Calculated properties

| Formula | Space group | Theory | Heat of formation [eV/atom] |
|---|---|---|---|
| BeLa2Sb2Se | P-6m2 | DFT (r2SCAN) | -0.88 |